First-principles data

cubic Zr-In compound Zr3In (#223) / PBEsol / lowest zone-center optical phonon frequency (negative if imaginary) 93.80 cm^-1 / EPC constant λ 0.543 / conduction-electron mean free path at room temperature 3.083 nm
TiWS2Te2 (P3m1) / r2SCAN+D3(BJ) (remark: without LO-TO splitting) / highest phonon wavenumber at q = 0 (without LO–TO splitting) 399 cm^-1
A15 Nb3Pt / vdW-DF-cx / heat of formation -0.40 eV per atom
Pt3Se4Te2 (P3m1) / r2SCAN+rVV10 / N(E) within ~0.2 eV of E_F 0.288 states/eV per atom
rhombohedral sodium lithium calcium phosphide Na2Li2CaP2 (#166) / SG4 / elastic stiffness constant C33 50.04 GPa / elastic stiffness constant C44 28.85 GPa / Poisson's ratio from the Hill-averaged bulk and shear moduli 0.197 / polycrystalline longitudinal sound velocity 6.180 km s⁻¹ / isotropic aggregate V_S 3.796 km s⁻¹ / elastic-constant Debye temperature T_D 466.1 K
orthorhombic hafnium tungsten silicide HfWSi (#69) / PBEsol (remark: without LO-TO splitting) / highest phonon wavenumber at q = 0 (without LO–TO splitting) 440 cm^-1
tetragonal Pd-Cu-Ga compound PdCu2Ga (#123) / r²SCAN (remark: doubtful) / unit-cell edge length c 3.825 Å
FrPbF3 (Pm-3m) / r2SCAN+rVV10 / volume per atom 22.4 Å3/atom